Calculated properties

DFT (PBEsol) gives Te substituting for S in GaPSSe3 in P1 (1 in 6) a substitution energy of 0.81 eV. DFT (PBEsol) gives the neutral germanium self-interstitial (Ge$_{\mathrm{i}}$) in CaRh$_{2}$Ge$_{2}$ in I4/mmm (25-atom cell) a D(E) averaged from about 0.4 eV below to about 0.4 eV above E$_{F}$ of 0.421 states/eV per atom. DFT (LDA) predicts that the (11-20) surface of MgBeZnTe3 in P3m1 (10.6 Å film) has an ionisation energy of 5.58 eV. r2SCAN+rVV10 predicts that the (110) surface of MgAg8Sn2 in C2/m (3.9 Å film) has a calculated bandgap of 0.00 eV. DFT (PBEsol) predicts that Pt$_{6}$Zn$_{8}$Al in R$\bar{3}$ has a D(E) averaged from about 0.4 eV below to about 0.4 eV above E$_{F}$ of 0.377 states/eV per atom, a VRH shear modulus G of 33.37 GPa, a VRH Young's modulus of 93.13 GPa, an elastic stiffness constant C$_{11}$ of 199.0 GPa, an elastic stiffness constant C$_{12}$ of 122.9 GPa and an elastic stiffness constant C$_{13}$ of 107.9 GPa. PET-MAD-S 1.6 (machine-learned potential) gives AgTeF$_{6}$ in Fm$\bar{3}$m a VRH shear modulus G of 6.38 GPa, a VRH Young's modulus of 18.19 GPa, an elastic stiffness constant C$_{11}$ of 71.93 GPa, an elastic stiffness constant C$_{12}$ of 25.89 GPa, an elastic stiffness constant C$_{44}$ of 1.62 GPa and a Hill-averaged Poisson ratio of 0.426. vdW-DF-cx gives a neutral missing magnesium atom (VMg) (next to 3 In, 1 Ir, 4 Mg and 3 Pd) in Mg$_{4}$IrPdIn$_{2}$ in P$\bar{6}$m2 (32-atom cell) a D(E) averaged from about 0.4 eV below to about 0.4 eV above E$_{F}$ of 0.436 states/eV per atom. OFR2 gives lead replacing palladium (PbPd) in PdAl$_{2}$ in Fm$\bar{3}$m (1 in 16) (remark: doubtful: it includes the strain energy of another functional's geometry) a substitution energy of 2.57 eV. SOGGA predicts that the (010) CoNi$_{5}$Zn$_{6}$ surface in Cmmm (17.4 Å film) has a D(E) averaged from about 0.2 eV below to about 0.2 eV above E$_{F}$ of 0.499 states/eV per atom. DFT (r2SCAN) predicts that Na2Tl3Br5 in C2/m (remark: doubtful) has a conduction-band effective mass of 0.47 m_e. DFT (LDA) gives a thin film exposing the (001) face of ZrMnGe (about 14 Å thick (on the ordered crystal's own axes), with Ta for the outermost Zr) a work function of 3.75 eV. hybrid DFT (HSE06) gives ruthenium replacing rhodium (RuRh) (site 1 of 3) in Sr$_{2}$LaRh$_{4}$Sb$_{3}$ in C222 (1 in 12) a substitution energy of 0.66 eV.